According to PBEsol (partly with r2SCAN force constants) + T-matrix and Boltzmann transport, the Ti$_{\mathrm{Zn}}$ defect in ZnInGaO$_{4}$ (R3m, rhombohedral) (ordered approximant, net defect charge +2 e, 1×10²⁶ defects/m³, e-ph scattering omitted) (remark: the same calculation in r2SCAN missed its lab check on dopants that give free carriers; the defect's scattering is probably a little low; the real, disordered material conducts heat much less well) has a mean phonon-defect scattering rate from the force-constant change alone (0.5 THz) of 0.013 ns⁻¹, a mean phonon-defect scattering rate from the force-constant change alone (1 THz) of 0.30 ns⁻¹ and a mean phonon-defect scattering rate from the force-constant change alone (1.5 THz) of 2.5 ns⁻¹.
According to PBEsol (partly with r2SCAN force constants) + T-matrix and Boltzmann transport, the Cr$_{\mathrm{C}}$ defect in 4H-SiC (P6$_{3}$mc, hexagonal) (4H polytype, quasi-cubic C site, neutral charge state with 2 unpaired electrons, Cr relaxed off-site into an interstitial–vacancy-like pair, defect concentration 1 × 10²⁰ cm⁻³) (remark: the same calculation in r2SCAN missed its lab check; leaves out scattering by the defect's spin or reorientation; from a small supercell, whose images affect the defect strongly) has a mean phonon-defect scattering rate from the force-constant change alone (2 THz) of 0.55 ns⁻¹, a mean phonon-defect scattering rate from the force-constant change alone (3 THz) of 3.4 ns⁻¹, a mean phonon-defect scattering rate from the force-constant change alone (4 THz) of 15 ns⁻¹, a mean phonon-defect scattering rate from the force-constant change alone (6 THz) of 190 ns⁻¹, a mean phonon-defect scattering rate from the force-constant change alone (8 THz) of 170 ns⁻¹ and a mean phonon-defect scattering rate from the force-constant change alone (12 THz) of 170 ns⁻¹.
At the PBEsol (partly with r2SCAN force constants) + T-matrix and Boltzmann transport level, the Mg$_{\mathrm{Sn}}$ defect in rutile SnO$_{2}$ (defect charge -1, spin moment 1 μ$_{B}$, 1×10²⁰ defects per cm³, phonon-electron scattering not included) (remark: the same calculation in r2SCAN missed its lab check on dopants that give free carriers; the defect's scattering is probably a little low; leaves out scattering by the defect's spin or reorientation; the change in the bonds probably reaches beyond the atoms calculated; sensitive to a small gap between the defect's levels) shows a mean phonon-defect scattering rate from the force-constant change alone (1.5 THz) of 2.6 ns⁻¹, a mean phonon-defect scattering rate from the force-constant change alone (2 THz) of 10 ns⁻¹, a mean phonon-defect scattering rate from the force-constant change alone (3 THz) of 90 ns⁻¹, a mean phonon-defect scattering rate from the force-constant change alone (4 THz) of 99 ns⁻¹, a mean phonon-defect scattering rate from the force-constant change alone (6 THz) of 120 ns⁻¹ and a mean phonon-defect scattering rate from the force-constant change alone (8 THz) of 98 ns⁻¹.
At the PBEsol (partly with r2SCAN force constants) + T-matrix and Boltzmann transport level, interstitial C in bixbyite In2O3 (Ia-3) (charge +4, no free-carrier scattering, 1e20 defects/cm³) (remark: the same calculation in r2SCAN missed its lab check on dopants that give free carriers; the defect's scattering is probably a little low) shows a mean phonon-defect scattering rate from the force-constant change alone (0.5 THz) of 0.42 ns⁻¹, a mean phonon-defect scattering rate from the force-constant change alone (1 THz) of 7.9 ns⁻¹, a mean phonon-defect scattering rate from the force-constant change alone (1.5 THz) of 55 ns⁻¹, a mean phonon-defect scattering rate from the force-constant change alone (2 THz) of 170 ns⁻¹, a mean phonon-defect scattering rate from the force-constant change alone (3 THz) of 160 ns⁻¹ and a mean phonon-defect scattering rate from the force-constant change alone (4 THz) of 140 ns⁻¹.